Calculated properties

Crystal & Symmetry & Theory & Volume [Å³ per atom] \\
\hline
rhombohedral CdZnSi₂O₆ & R3, #146 & PBE & 10.7 \\